Simulation summary

compound & space group & case & functional & remark & formation energy from the elements [eV/atom] \\
\hline
Zr$_3$Br$_2$Cl$_4$ & P3m1, trigonal & - & rev-vdW-DF2 & - & -1.78 \\
ZrAg$_3$ & Pm$\bar{3}$m, cubic & - & PET-OMat-S (machine-learned potential) & - & 0.16 \\
WMo$_2$VO$_8$ & P2/m, monoclinic & - & DFT-PBEsol & - & -2.12 \\
LaRh$_2$Ga$_2$ & P4/nmm, tetragonal & - & DFT (LDA) & doubtful: it includes the strain energy of another functional's geometry & -0.80 \\
Pb$_2$BeSSe$_2$ & I4mm, tetragonal & - & DFT-HSE06 & doubtful: it includes the strain energy of another functional's geometry & -0.42 \\
TaRu$_7$ & Fm$\bar{3}$m, cubic & - & RPA@PBEsol & doubtful: it includes the strain energy of another functional's geometry & -0.04 \\
MgCd2Hg2Te5 & Imm2 & - & DFT-PBEsol & - & -0.37 \\
NaLi$_3$O$_4$ & P$\bar{1}$, triclinic & P-1 order with 56% unlike pairs & DFT-r2SCAN & doubtful: a label or description may not fit the structure that was computed & -1.46 \\